First-principles data

rhombohedral ZnMoF₆ (R3̄), (112̄0) facet, 7.8 Å thick film by HSE12s (remark: doubtful: the result may owe much to the strain of another method's geometry) -> electron affinity 7.4 eV
cubic Ti₄Co₇Ge₆ (Im3̄m) by PBEsol+DMFT -> largest lasting moment of a d shell in the paramagnet 0.152 μB, largest instantaneous moment of a d shell 1.611 μB
monoclinic Y₂Ag₂Ga₃ (C2/m) by r2SCAN -> bulk modulus 85 GPa
hexagonal Y₆PtIn₂ (P6̄2m), Zr-on-Y substitution (ZrY) (14-fold site), 1 out of 18 by PET-OMAD-S (machine-learned potential) -> substitution energy 0.3 eV
triclinic Ti₇VC₂N₆ (P1), neutral Ti monovacancy (v_Ti) (site 6 of 7), 32-atom supercell by HSE12s -> density of states within about 0.4 eV of the Fermi level 0.287 states/eV per atom
lanarkite-type Pb₂MoO₅, F-on-O substitution (FO) (site 3 of 4), 1 out of 20 by r2SCAN -> calculated gap between filled and empty levels 1.147 eV
trigonal Ta₄Nb₂C₃ (P3m1), P-on-C substitution (PC) (site 1 of 3), 1 out of 12 by r2SCAN -> substitution energy 2.1 eV
rhombohedral Sc₄Au₃In (R3̄m), (112̄0) facet, 7.2 Å thick film by r2SCAN -> mean distance to the nearest neighbour 2.847 Å, distance between the film's outermost nuclei 5.894 Å, shortest distance between two atoms 2.740 Å
triclinic As₂OS₂ (P1), 2D slab, 1-layer-thick film by LDA (remark: doubtful) -> hole mass (harmonic mean over directions) 1.608 m_e
CsBi2Br7 (P-1), neutral Br vacancy (site 4 of 7), 40-atom cell, from the pure elements by r2SCAN+rVV10 (remark: doubtful: it includes the strain energy of another functional's geometry) -> formation energy 2.8 eV
monoclinic In₃Al₄As₄Sb₃ (Cm) by HSE06 -> calculated widest gap near the Fermi level 0.328 eV, calculated gap between filled and empty levels 0.328 eV
trigonal AuAg₈In₃ (P3m1) by LDA (remark: doubtful) -> density of states within about 0.4 eV of the Fermi level 0.257 states/eV per atom
orthorhombic Zr₂Ag₄Zn₃ (Fmmm), (0 0 1) facet, 13.4 Å thick film by TASK -> density of states within about 0.2 eV of the Fermi level 0.506 states/eV per atom
MgAl2O4 (Cmcm), Na substituting for Mg, 1 in 6 by HSE06 -> calculated widest gap near the Fermi level 5.652 eV, calculated gap between filled and empty levels 0.470 eV, net spin moment of the cell 1 μB, largest spin moment on one atom 0.320 μB
triclinic Bi₃Sb₅O₁₄ (P1) by r2SCAN -> onset of strong absorption (10 per μm) 3.375 eV, reflectance at 589 nm 16.80 %, refractive index at 589 nm 2.376, extinction coefficient at 589 nm 0.157, refractive index at 193 nm 2.312, extinction coefficient at 193 nm 1.374
monoclinic La₃GaO (C2/m) by PBEsol -> elastic Debye temperature 189.5 K
orthorhombic VCoSi (Pnma), (0 0 1) facet, 13.5 Å thick film by r2SCAN -> surface energy 3.3 J/m²
orthorhombic Ag₂ZnI₄ (Pmn2₁), Ga-on-Zn substitution (GaZn), 1 out of 4 by TASK -> calculated gap between filled and empty levels 0.742 eV
cubic MnRhCoSi (F4̄3m) by r2SCAN -> density of states within about 0.2 eV of the Fermi level 0.224 states/eV per atom, mean Fermi velocity 7.103 10⁵ m/s, spin polarisation near the Fermi level 95.62 %, largest spin moment on one atom 3.505 μB
MgZnS2 (Pnma), (001) surface, 6.9 Å film by PBEsol+D3(BJ) -> ionization energy 6.3 eV
trigonal Ag₂IrF₆ (P3̄1m), Hg-on-Ag substitution (HgAg), 1 out of 6 by HSE06 -> density of states within about 0.4 eV of the Fermi level 0.153 states/eV per atom, spin polarisation near the Fermi level -100 %, net spin moment of the cell 2 μB, largest spin moment on one atom 0.410 μB
tetragonal Ta₃WMn₂ (P4/mmm), (1 1 0) facet, 8.7 Å thick film by r2SCAN -> mean distance to the nearest neighbour 2.580 Å, distance between the film's outermost nuclei 6.732 Å, shortest distance between two atoms 2.469 Å
hexagonal LaInAl (P6̄m2) by PBEsol -> lattice constant a 4.761 Å, lattice constant c 3.855 Å, density 6.159 g/cm³, mean distance to the nearest neighbour 2.952 Å, shortest distance between two atoms 2.749 Å
Ca2Rh3P (R-3m), neutral Ca vacancy, 24-atom cell, from the pure elements by SevenNet-0 (machine-learned potential) -> formation energy 1.8 eV